DFT results

GGA-PBEsol gives MnFe (space group #221) a magnetic moment per atom of 1.52 μ_B/atom.

PET-OMat-S (machine-learned potential) predicts that In4AlGaP3As3 (space group #8) has an aggregate compressional wave velocity VP of 4.602 km/s, a polycrystalline transverse sound velocity of 2.579 km/s and a Debye temperature from elastic wave velocities of 288.5 K.

r2SCAN+D3(BJ) predicts that body-centered cubic magnesium metal has a mean density of states in a window of roughly ±0.4 eV centred on EF of 0.411 states/eV per atom, an elastic tensor component C11 of 32.38 GPa, an elastic tensor component C12 of 45.20 GPa and an elastic tensor component C44 of 43.39 GPa.

GGA-PBEsol predicts that Ge incorporated on the Si sublattice (Ge_Si) in Mn3Si (trimanganese silicide) (space group #225) (12.5% Ge) (remark: doubtful) has a lattice parameter a of 5.580 Å, an average bond length at the dopant site (8 nearest neighbors) of 2.443 Å and a change in average atomic volume of 0.770 %.